compound; space group; case; method; result
cobalt scandium chromium oxide (CoScCrO4); No. 74; -; r2SCAN meta-GGA; "density 4.74 g/cm³; energy above competing phases 49 meV/atom; cohesive energy 5.93 eV/atom"
cesium tin telluride (Cs2SnTe4); No. 62; -; DFT (PBEsol); magnetic moment 0.00 μB per atom
alpha-lanthanum metaborate(100); -; -; r2SCAN meta-GGA; ionization energy 6.54 eV
indium(III) selenide (In2Se3); No. 36; -; r2SCAN+rVV10; "mean surface energy of the equilibrium shape 0.29 J/m²; share of the equilibrium shape on its main form of face 66 %; flatness of the equilibrium shape 3.2"
YKGeS3; No. 62; -; r2SCAN+rVV10; "energy above competing phases 71 meV/atom; cohesive energy 4.62 eV/atom"
sodium cadmium telluride (Na2CdTe2); No. 72; -; r2SCAN+rVV10; magnetic moment 0.00 μB per atom
rhombohedral RbGeI3; R3m; -; r2SCAN+rVV10; "shear modulus 8 GPa; Young's modulus 21 GPa"
scandium tantalum nitride (Sc2TaN3); No. 62; (010) slab; r2SCAN meta-GGA; work function 2.10 eV